First-principles data

[PBEsol+DMFT] CaRu2GeAs in I4mm: largest paramagnetic-state d-shell local moment at long times = 0.062 μB, largest equal-time local magnetic moment of any d shell = 1.431 μB, quasiparticle mass enhancement = 1.123
[DFT (PBEsol)] CuGa3Bi2Se2 in P-4m2: frequency of the lowest Γ-point optical mode (negative values denote imaginary frequencies) = 24.34 cm-1
[DFT (r2SCAN)] TiS2 in P42/mnm, at 6 GPa: frequency of the lowest Γ-point optical mode (negative values denote imaginary frequencies) = -28.16 cm-1
[DFT (PBEsol)] ScAlO3 in R3c: θ_D from elastic constants = 779.7 K
[DFT (PBEsol)] ZrZnGa2 in P4/mmm, at 1.5 GPa (remark: without LO-TO splitting): highest optical phonon frequency at Γ = 249 cm-1
[DFT (PBEsol)] CoCuGa2 in I-4m2: V/N = 12 Å^3/atom
[r2SCAN+D3(BJ)] InAl3Ga2N6 in Cm, +3% equibiaxial strain in (001): calculated E_g^dir = 2.516 eV
[DFT (r2SCAN)] Hg3Ga3S3Te2Se in P31m: electronic DOS in a window of about ±0.4 eV centered on the Fermi energy = 0.210 states/eV per atom
[CHGNet 0.3.0 (machine-learned potential)] ScMnAsO in P4/nmm, -0.5% equibiaxial strain in (001): elastic strain energy = 0.525 meV/atom, mean biaxial stress (tension positive) = -0.958 GPa
[hybrid DFT (HSE06)] Mo4InC2As in P-6m2: formation energy per atom = -0.1 eV atom⁻¹
[TM] In2GaP2As in P3m1 (remark: doubtful: it includes the strain energy of another functional's geometry): formation energy per atom = -0.2 eV atom⁻¹
[DFT (r2SCAN)] Na2MgSiSe4 in I-42m (remark: doubtful): electron band mass = 0.48 m_0
[DFT (r2SCAN)] GaAl3N3As in Pm, +0.8% uniaxial strain along [100]: frequency of the lowest Γ-point optical mode (negative values denote imaginary frequencies) = 95.94 cm-1
[hybrid DFT (HSE06)] Ag2ZnSiS2Se2 in Fmm2: formation energy per atom = -0.5 eV atom⁻¹
[DFT (PBEsol)] MgHg3SeTe3 in R3m, -0.8% equibiaxial strain in (0001): elastic strain energy = 0.969 meV/atom, mean biaxial stress (tension positive) = -0.595 GPa
[DFT (PBEsol)] MgHgS2 in Pmc21: formation energy per atom = -0.8 eV atom⁻¹
[vdW-DF3-opt1] BaWF6 in Fm-3m, +2% [001] uniaxial strain, lateral dimensions fixed: elastic strain energy = 3.071 meV/atom, axial stress under uniaxial loading (tensile positive) = 1.991 GPa
[DFT (PBEsol)] AgYZn4 in P6/mmm: formation energy per atom = -0.3 eV atom⁻¹
[AM05] Ba2La2NaAgS6 in Amm2 (remark: doubtful: it includes the strain energy of another functional's geometry): formation energy per atom = -1.7 eV atom⁻¹
[r2SCAN+SOC] Hf4ZnC2P in P-6m2: electronic DOS in a window of about ±0.2 eV centered on the Fermi energy = 0.443 states/eV per atom
[hybrid DFT (HSE06)] HfZr3Pd2 in P4mm: frequency of the lowest Γ-point optical mode (negative values denote imaginary frequencies) = 65.18 cm-1
[DFT (PBEsol)] Sc2RhAu in P4/mmm: frequency of the lowest Γ-point optical mode (negative values denote imaginary frequencies) = 82.81 cm-1
[HSEsol+SOC] Sr2Ag3In in Cm, at 1 GPa: calculated band-gap energy = 0.0 eV
[DFT (r2SCAN)] CdHgZn3S5 in R3m: frequency of the lowest Γ-point optical mode (negative values denote imaginary frequencies) = 24.39 cm-1, Tr(κ_L)/3 at 300 K = 2.539 W m-1 K-1, lattice contribution to the thermal conductivity normal to the c axis at 300 K = 3.415 W m-1 K-1, Tr(κ_L)/3 at 300 K with zero isotopic mass variance = 2.619 W m-1 K-1